{"formula": "InSe", "sg": "P-3m1", "case": "(0001) surface", "xc": "r2SCAN+rVV10", "surface energy [J/m²]": 0.13}
{"formula": "indium(III) selenide", "sg": "P31m, #157", "case": "spin-unpolarized", "xc": "r2SCAN+rVV10", "energy of formation [eV per atom]": -0.63, "lab value": "In2Se3 (phase not stated): formation enthalpy = -82 kcal/mol (298 K)"}
{"formula": "HfTiO4", "sg": "C2", "xc": "the study of doping limits (r2SCAN, against HSE06's band edges)", "p-type doping limit above the valence-band top [eV]": 1.99, "n-type doping limit below the conduction-band bottom [eV]": -0.62}
{"formula": "Hg2In8SnSe3S13", "sg": "Cm", "case": "interstitial Ag", "xc": "r2SCAN+rVV10", "remark": "may include the filling of a band", "binding energy of one added Ag atom [eV]": -0.18}
{"formula": "Ca₂Mo₃O₈ (calcium molybdenum oxide)", "sg": "R3̄m, #166", "xc": "hybrid DFT (HSE06)", "energy of formation [eV per atom]": -2.35}
{"formula": "CsNi27Sn9Te18", "sg": "P-6m2", "xc": "r2SCAN+rVV10", "density [g/cm³]": 6.38, "energy above competing phases [meV/atom]": 124, "cohesive energy [eV/atom]": 3.97, "states at Fermi level [per eV per atom]": 0.58}
{"formula": "LiGa₂Al₃O₈ (lithium gallium aluminum oxide)", "sg": "P4₃32, #212", "case": "(1 0 0) surface plane", "xc": "DFT (r2SCAN)", "surface energy [J/m²]": 1.73}
{"formula": "Au₂SiS₃", "sg": "P1̄, #2", "xc": "hybrid DFT (HSE06)", "computed least direct gap [eV]": 3.39}
{"formula": "AgAu₆Sc₇O₁₄ (silver gold scandium oxide)", "sg": "R3̄, #148", "xc": "DFT (r2SCAN)", "energy of formation [eV per atom]": -2.45}
{"formula": "GaAlO₃ (gallium aluminum oxide)", "sg": "Pna2₁, #33", "xc": "DFT (r2SCAN)", "energy of formation [eV per atom]": -2.67}
{"formula": "BiRhTe", "sg": "P3m1", "xc": "r2SCAN+D4", "density [g/cm³]": 9.92, "states at Fermi level [per eV per atom]": 0.696, "lab value": "BiRhTe (pyrite type): density = 10.61 g/cm³ (298 K, X-ray density)"}
{"formula": "Pd-Bi compound PdBi", "sg": "P6₃/mmc, #194", "case": "(101̄0) surface plane, slab: large", "xc": "DFT (r2SCAN)", "adsorption energy of H by r2SCAN [eV]": -0.14, "adsorption energy of CO by r2SCAN [eV]": -0.89, "adsorption energy of H less that of CO by r2SCAN [eV]": 0.75}
{"formula": "CaYNiGa2Si", "sg": "I-4m2", "xc": "DFT (r2SCAN)", "volume [Å³ per atom]": 19.7}
{"formula": "LaTi₃NbN₅ (lanthanum titanium niobium nitride)", "sg": "Pmm2, #25", "xc": "DFT (r2SCAN)", "bulk modulus [GPa]": 246}
{"formula": "Hf-Ni-Hg-Al compound Hf₁₆Ni₃₁HgAl₁₆", "sg": "Cm, #8", "xc": "DFT (r2SCAN)", "bulk modulus [GPa]": 170}
{"formula": "Ni₆Ga₂O₉ (nickel gallium oxide)", "sg": "P3̄1m, #162", "xc": "r2SCAN+U", "net moment [μB per atom]": 0.00}
{"formula": "Cs₂AgTaTe₄ (cesium silver tantalum telluride)", "sg": "Fddd, #70", "case": "neutral vacant Ag site, silver chemical potential at its upper limit", "xc": "r2SCAN+rVV10", "defect formation energy [eV]": 1.32}
{"formula": "Li2MgSiTe3Se", "sg": "Pc", "xc": "DFT (r2SCAN)", "density [g/cm³]": 3.77, "energy above competing phases [meV/atom]": 8, "cohesive energy [eV/atom]": 3.21}
{"formula": "BiSbTeS₂", "sg": "Pnma, #62", "xc": "hybrid DFT (HSE06)", "computed least direct gap [eV]": 1.40, "computed band gap with spin-orbit coupling [eV]": 0.92}
{"formula": "Ca₂₄Mg₇AuO₃₂ (calcium magnesium gold oxide)", "sg": "C2/m, #12", "xc": "PBE0", "density [g/cm³]": 3.72, "energy above competing phases [meV/atom]": 100}
{"formula": "CdBeS2", "sg": "Pna21", "xc": "hybrid DFT (HSE06)", "computed band gap [eV]": 3.63}
{"formula": "SrRh₂P₄ (strontium rhodium phosphide)", "sg": "I4/mmm, #139", "case": "(2 1 1) surface plane", "xc": "DFT (r2SCAN)", "surface energy [J/m²]": 0.80}
{"formula": "NbVO₅ (niobium vanadium oxide)", "sg": "Pnma, #62", "xc": "DFT (r2SCAN)", "volume [Å³ per atom]": 16.5}
{"formula": "KZnH₃ (potassium zinc hydride)", "sg": "P2₁2₁2₁, #19", "case": "neutral vacant Zn site", "xc": "DFT (r2SCAN)", "change of the net moment by a vacancy [μB]": 0.00}
{"formula": "VIO5", "sg": "P21", "xc": "hybrid DFT (HSE06)", "computed band gap [eV]": 3.71}
{"formula": "ordered Hg₀.₇₅Cd₀.₂₅Se", "sg": "Pmn2₁, #31", "xc": "r2SCAN+rVV10", "volume [Å³ per atom]": 28.9}
{"formula": "NaZr₂N₃ (sodium zirconium nitride)", "sg": "P6₃/mmc, #194", "xc": "DFT (r2SCAN)", "bulk modulus [GPa]": 139}
{"formula": "CuMg4O5", "sg": "C2/m", "xc": "r2SCAN+U", "volume [Å³ per atom]": 9.4}
{"formula": "CaNd₃Ta₂N₆ (calcium neodymium tantalum nitride)", "sg": "C2/m, #12", "xc": "DFT (r2SCAN)", "volume [Å³ per atom]": 13.8}
{"formula": "ScTi₁₅O₃₂ (scandium titanium oxide)", "sg": "Amm2, #38", "xc": "r2SCAN+U", "density [g/cm³]": 3.81, "states at Fermi level [per eV per atom]": 0.232}
{"formula": "Pt₂Ti₁₃N₁₂ (platinum titanium nitride)", "sg": "P3̄m1, #164", "xc": "DFT (r2SCAN)", "density [g/cm³]": 7.13, "energy above competing phases [meV/atom]": 30, "cohesive energy [eV/atom]": 6.61, "states at Fermi level [per eV per atom]": 0.45}
{"formula": "CsLa₃Al₂Si₂Te₂", "sg": "R3̄m, #166", "xc": "r2SCAN+rVV10", "density [g/cm³]": 5.12, "cohesive energy [eV/atom]": 4.62, "states at Fermi level [per eV per atom]": 0.41}